Simulation summary

Rb2PtICl3 (Amm2); full matrix elements in PBEsol, on HSE06's bands; μh from full matrix elements 1 cm²/Vs
TiSn2O6 (Cm); r2SCAN; formation energy from the elements -2.3 eV per atom
CaGa2N2 (P-6m2); HSE06; net magnetization 0.0 μB/atom
VMnFeNi (F-43m); r2SCAN; crystallographic density Dx 7.42 g/cc; E_coh 4.36 eV per atom; N(EF) 1.107 per eV per atom
Ni4Si3P9 (R3); r2SCAN; volume 15 A^3/atom
KNa2PO4 (Pmn2_1); r2SCAN+rVV10; formation energy from the elements -2.4 eV per atom
Sr(OCN)2 (Fdd2); r2SCAN; maximum phonon frequency ω_max at the Gamma point (no NAC) 2259 cm-1; position of the strongest infrared absorption line in the range 1800 to 2500 cm⁻¹ 2251 cm-1; strongest IR line intensity at 1800–2500 cm⁻¹ normalized to the sum over the entire spectrum 47 %; integrated molar absorption coefficient of the strongest IR line from 1800 to 2500 cm⁻¹ 1672 km/mol per formula unit; volume-normalized sum of IR mode intensities from 1800 to 2500 cm⁻¹ 26.77 km/mol per Å³
FeSi-type RhSn; PBEsol; resistivity of a square wire of width 8 nm at 300 K 118.9 μΩ-cm
LiNiRuGe (Pnma); r2SCAN, from the Fermi surface; average Drude plasma frequency 4.47 eV
BaSb3Te4 (Pm-3m); PBEsol; crystallographic density Dx 6.32 g/cc; N(EF) 0.68 per eV per atom
Ni3O4 (Cmmm); r2SCAN; volume 10 A^3/atom
SnGe2Cl6 (P-31m); r2SCAN+rVV10; volume 27 A^3/atom
SrCd2In (P4/mmm), wavelength: 532, thickness: 10; PBEsol; chroma C* 4; total solar absorptance of a smooth, flat surface 20 %; luminous transmittance in daylight (10 nm film) 35 %; width of the photon-energy interval showing hyperbolic behaviour 0.00 eV; polarization-dependent reflectance difference (532 nm) 6 points
NbCoP2 (P-6m2); r2SCAN; volume 14 A^3/atom
CsBrCl4 (C2/m); r2SCAN; crystallographic density Dx 2.92 g/cc; E_compound − E_competing phases 4 meV/atom; E_coh 2.08 eV per atom
As2Te2Se (R-3m); r2SCAN, averaged at 300 K; average effective mass of holes 0.28 mₑ
ZnPd2PtO4 (P2/m); a learned potential, on a structure that the potential relaxed and DFT didn't; volume after relaxation with a machine-learning interatomic potential instead of DFT 11.95 A^3/atom; E_f (MLIP energy and geometry, not DFT-relaxed) -0.760 eV per atom; MLP-predicted formation energy with respect to competing phases for a structure relaxed by the MLP only, without DFT 115 meV/atom
Pb3Ti2O7 (Pmmn); r2SCAN+rVV10, an upper bound; stabilisation energy of the polar phase relative to the non-polar reference 0.0 meV/atom; polarisation reversal barrier 0.0 meV/atom
BaLuCuS3 (Cmcm); r2SCAN+rVV10; net magnetization 0.0 μB/atom
La3Pt2Si (Cmcm); r2SCAN; majority-minus-minority spin polarisation of the current 0.0 %; smallest principal plasma frequency 2.34 eV; largest principal plasma frequency 3.04 eV; ρ × λ 24.7 10⁻¹⁶ Ω m²; ρ0λ along the optimal transport axis 19.6 10⁻¹⁶ Ω m²; resistivity × electron MFP, worst axis 30.3 10⁻¹⁶ Ω m²
AgPbMgF7 (Pnma); r2SCAN (remark: without LO-TO splitting); highest optical phonon frequency at Γ 555 cm-1
Mg(ClO2)2 (C2/m); r2SCAN+rVV10; lowest optical phonon frequency at Γ -161 cm-1; highest Γ-point phonon frequency including LO–TO splitting 946 cm-1
CoO(OH) (cobalt oxyhydroxide) (R3m); r2SCAN+rVV10; net magnetization 0.0 μB/atom
CaPdSn2 (Cmcm); r2SCAN; ρ(300 K) 20 μΩ-cm
BiAsO4 (bismuth arsenate) (I4_1/amd); r2SCAN; maximum eigenvalue of the hole effective-mass tensor 5.53 mₑ; energy separation to the next band at the valence band maximum 0.39 eV; minimum energy separation to the next conduction band for states near the CBM 0.00 eV; minimum VB1–VB2 splitting over states near the VBM 0.00 eV; abs(Ec↑ − Ec↓) 0.00 eV; splitting between the spin-up and spin-down valence band maxima 0.00 eV
Na7InS3 (P-3m1); r2SCAN+rVV10; volume 24 A^3/atom
Th5Si3 (P6_3/mcm); r2SCAN; net magnetization 0.0 μB/atom
SnF2 (P-421m); r2SCAN; crystallographic density Dx 3.90 g/cc; E_coh 4.06 eV per atom [experiment: SnF2 (C2/c): cohesive energy = 3.81 eV per atom (heats of formation); SnF2 (monoclinic, C2/c): density = 4.78 g/cm³ (292 K)]
AlHS (P3m1); HSE06+D3; volume 18 A^3/atom
berlinite (aluminum phosphate) (P3_121); r2SCAN+rVV10 (remark: without LO-TO splitting); highest optical phonon frequency at Γ 1225 cm-1
Ba2CrSe2Br2 (I4/mmm); r2SCAN+rVV10; average electron effective mass 0.71 mₑ
PdTa2Se6 (C2/m); r2SCAN+rVV10; width of the photon-energy interval showing hyperbolic behaviour 0.09 eV; chroma C* 1; lightness index L* 67; a* (+ red, − green) 1; colour coordinate b* -1; minimum plasma energy over polarizations 0.27 eV